According to HSE06, Sc3Si5(11-20) film on Si(001) substrate, Pt on the Sc site at the interface (1.12×10¹⁴ atoms/cm²) (remark: another sort of site lies lower; an idealized interface; the same calculation in r2SCAN failed its lab check) has a segregation energy (from the interior of Sc3Si5) of -1.01 eV and a shift of the electron barrier (doped less clean) of 0.12 eV.

At the r2SCAN+rVV10 level, Ag(001) on B-ended ScB2(0001) (aluminium diboride structure) shows a work of separation of 2.99 J/m², a work of adhesion (at most twice the metal's surface energy) of 2.59 J/m², a contact angle of 0 degrees and a spacing of 1.99 Å.

At the r2SCAN with HSE06 band edges level, Zn on BeTe(001) (remark: this method failed a lab check: a barrier's change between two contacts on one III–V crystal; this method failed a lab check: a barrier's change between two nitrides or other such compounds on Si or Ge) shows an electron barrier of 1.60 eV and a hole barrier of 0.81 eV.

At the r2SCAN with hybrid band edges level, the a-Al0.6Hf0.4O1.03N0.44/GaN heterojunction (remark: a learned potential made the glass; this method failed a lab check: barrier for electrons) shows an electron barrier of 1.719 eV.

According to r2SCAN+rVV10, hexagonal NiAs(10-10)/cubic LiCl(100) has a shortest distance across of 3.04 Å and an interface dipole of 0.10 eV.

According to r2SCAN+rVV10, Re(0001) on SrMoO4(112) (scheelite structure) has a spacing of 1.28 Å.

According to r2SCAN+rVV10 with HSE06 band edges, rhombohedral In6WO12(0001) on top of antifluorite K2Te(111) has a valence offset (film less substrate) of -2.20 eV and a conduction offset (film less substrate) of -1.26 eV.

According to r2SCAN+rVV10 with HSE06 band edges, Fm-3m ZrN(100) on P63mc Al4SiC4(10-10) (remark: this method failed a lab check: a barrier's change between two metals on one substrate) has an electron barrier of 0.53 eV and a hole barrier of 1.40 eV.

According to r2SCAN, Ni2Ga3/AlN(000-1) has an interface energy of 2.31 J/m².

According to r2SCAN+rVV10 with HSE06 band edges, tetragonal Cs2HgO2(110) on top of cubic ZnSe(110) has a valence offset (film less substrate) of -0.93 eV and a conduction offset (film less substrate) of 0.14 eV.

According to a dielectric-dependent hybrid + SOC, the Ba0.5Sr0.5Zr0.75Hf0.25O3/Ba0.5Ca0.5Zr0.75Ge0.25O3 heterojunction (substrate: Ba0.5Sr0.5Zr0.75Hf0.25O3(001)) (remark: this method failed a lab check: barrier for electrons) has an electron barrier from the first layer into the second of 0.106 eV.

According to r2SCAN+rVV10 with HSE06 band edges, Immm Nb3B4(001) on I4mm BaSrTi2O6(100) [perovskite (110)] (remark: this method failed a lab check: a barrier's change between two metals on one substrate) has an electron barrier of 0.08 eV and a hole barrier of 3.23 eV.

According to r2SCAN+rVV10 with HSE06 band edges, Pnma MoO3(100) on Cmce Ta3I7(001) has a valence offset (film less substrate) of -2.48 eV and a conduction offset (film less substrate) of -0.52 eV.

At the HSE06 + SOC level, AlP/Al0.5Ga0.5As0.25P0.75 on GaP(110) shows an electron barrier from the first layer into the second of 0.264 eV, a hole barrier from the first layer into the second of -0.531 eV, a calculated first layer's gap of 2.193 eV and a calculated second layer's gap of 1.926 eV.

At the HSE06 + SOC level, the GaN/In0.125Al0.6875Ga0.1875N heterojunction (substrate: ZnO(10−10)) shows an electron barrier from the first layer into the second of 0.287 eV and a calculated first layer's gap of 3.047 eV.

According to a dielectric-dependent hybrid + SOC, the La0.5Bi0.5ScO3/Sr0.5Pb0.5SnO3 heterojunction (substrate: Sr0.5Pb0.5SnO3(001)) has a hole barrier from the first layer into the second of 0.248 eV, a calculated first layer's gap of 3.847 eV and a calculated second layer's gap of 3.290 eV.